## the gas-phase ion-pair formation e⁻ + SnMe3I → SnMe2I⁺ + CH3⁻ + e⁻
B2GP-PLYP-D3(BJ)//ωB97X-D3(BJ) results
remark: not checked against measurements
0 K thermochemical threshold energy: 9.63 eV